{"compound": "[BiF4(H2O)]⁻ dissolved in water", "system": "spin singlet, distorted square-pyramidal coordination", "method": "B3LYP-D4/C-PCM with no outer waters", "shortest bond length from Bi to F [Å]": 2.120, "longest bond length from Bi to F [Å]": 2.239, "bond length from Bi to water [Å]": 2.684}
{"compound": "adsorbed SiCH3 on the Si-terminated (011) surface of MnP-type RhSi (axis convention b < a < c)", "method": "RPBE//rev-vdW-DF2", "remark": "the same calculation in rev-vdW-DF2 missed its lab check", "formation energy (against CH4(g), SiH4(g) and H2(g)) [eV]": -0.09}
{"compound": "amorphous InGaZnO4 of low density (4.75 g/cm³)", "system": "In atom (bonded to 6 O; to 5 O without the defect; 3.03 Å from the defect) at interstitial H (charge +1; as a hydroxyl; nearest metals Ga at 2.5 Å, In at 2.8 Å, In at 2.9 Å, In at 3.0 Å and In at 3.0 Å)", "method": "r2SCAN meta-GGA", "remark": "not checked against measurements; a learned potential made the glass; includes a lasting rearrangement of the glass; without the cell's charged background, about 0.2 eV higher per unit of positive charge; with the core hole its sign may differ", "initial-state In 1s binding-energy shift (relative to its element's mean in the defect-free film) [eV]": -0.19, "initial-state In 1s binding-energy shift (relative to the same atom without the defect) [eV]": -0.20}
{"compound": "polar orthorhombic Hf0.5Zr0.5O2(001) thin film (space group Pca2_1) with molybdenum (001) top and bottom electrodes shorted together", "system": "8 cation layers, ordered cation arrangement, mismatch taken up by straining the bcc Mo, abrupt interfaces, no domain walls, P = 0 taken at cubic fluorite", "method": "TASK on r2SCAN+rVV10 geometries", "remark": "the same calculation in HSE06 missed its lab check; the electrode is strained by up to 5.6%", "electron barrier (interface that the polarization points away from) [eV]": 1.77, "electron barrier (interface that the polarization points toward) [eV]": 2.10, "hole barrier (interface that the polarization points away from) [eV]": 3.56, "hole barrier (interface that the polarization points toward) [eV]": 3.24}
{"compound": "bare W(110)", "system": "reaction [C4H12NSi]* + Mo(NtBu)2(NMe2)2 → NMe2* + [C4H12NSi]Mo(NtBu)2(NMe2)* (Mo(NtBu)2(NMe2)2 = bis(tert-butylimido)bis(dimethylamido)molybdenum) at a full inhibitor layer of bis(dimethylamino)dimethylsilane (bound by SiMe2(NMe2)2 → SiC4H12N* + C2H6N*; 1.3 per nm²), 1.48 nm² cell", "method": "r2SCAN+rVV10", "Bader charge of the reacting W atom at the transition state [e]": 0.18, "Bader charge of the reacting Mo atom at the transition state [e]": 2.21}
{"compound": "V_O in a-In-Ga-Zn-O (In:Ga:Zn = 1:2:1)", "system": "171-atom supercell, sample 8", "method": "HSE06 (relaxed in HSE06)", "remark": "a learned potential made the glass; not checked against measurements; the RPA puts such levels lower in energy; corrected for the glass's own relaxation", "transition level below conduction band (+2/0, between each charge's most stable site) [eV]": 0.11}
{"compound": "3C-SiC", "space_group": "F-43m", "system": "interstitial Mg, charge +2, no free-carrier scattering", "method": "HSE06 (partly with r2SCAN force constants) + T-matrix and Boltzmann transport", "remark": "the same calculation in r2SCAN missed its lab check on dopants that give free carriers; the defect's scattering is probably a little low; may not be converged in the phonon mesh", "lattice thermal conductivity at 300 K (1e17 defects/cm³) [W/(m K)]": 540, "lattice thermal conductivity at 300 K (1e18 defects/cm³) [W/(m K)]": 531, "lattice thermal conductivity at 300 K (1e19 defects/cm³) [W/(m K)]": 466, "lattice thermal conductivity at 300 K (1e20 defects/cm³) [W/(m K)]": 290, "lattice thermal conductivity at 300 K (1e21 defects/cm³) [W/(m K)]": 136}
{"compound": "atomic nitrogen (one atom) on free-standing pristine ML 1H-MoS2", "method": "r2SCAN+rVV10", "remark": "r2SCAN+rVV10 missed the one such barrier measured; bonds of the sheet break open; a trap on the path costs more to leave; the atom probably desorbs more easily than it passes", "barrier to pass through the sheet from where it lands [eV]": 1.35}
{"compound": "amorphous In-Ga-Zn oxide (In:Ga:Zn = 1:3:2)", "system": "Zn atom (bonded to 4 O; 3.51 Å from the defect) at an O vacancy holding one H (charge +1; as H on metal; the missing O was bonded to 3 Ga; nearest metals Ga at 1.7 Å, Ga at 2.0 Å, Ga at 2.2 Å, Ga at 3.5 Å and Ga at 3.5 Å)", "method": "HSE06 on r2SCAN geometries", "remark": "such values missed their lab check; a learned potential made the glass", "quadrupole coupling C_Q of ⁶⁷Zn [MHz]": 25.3}
{"compound": "YAl2Si2", "space_group": "P-3m1, #164", "system": "crystal structure from r2SCAN", "method": "r2SCAN+SOC + Boltzmann transport with a constant mean free path", "remark": "not checked against measurements", "transverse orbital magnetoresistance Δρ/ρ (averaged over three axes, with field times mean free path at 100 T nm) [%]": 0.73, "transverse orbital magnetoresistance Δρ/ρ (averaged over three axes, with field times mean free path at 1000 T nm) [%]": 28, "longitudinal orbital magnetoresistance Δρ/ρ (averaged over three axes, with field times mean free path at 100 T nm) [%]": 0.63, "longitudinal orbital magnetoresistance Δρ/ρ (averaged over three axes, with field times mean free path at 1000 T nm) [%]": 29}
{"compound": "Al-terminated C15 Al2Y(100) with a flat, clean surface", "system": "primitive surface cell", "method": "r2SCAN meta-GGA", "relaxation of the top interlayer spacing (negative if it contracts) [%]": -16.6}
{"compound": "the gas-phase dissociative electron attachment e⁻ + BF(OH)2 → BF(OH)⁻ + OH", "method": "PBE0-D3(BJ)//ωB97X-D3(BJ)", "remark": "not checked against measurements", "thermochemical threshold energy at 0 K [eV]": 5.56}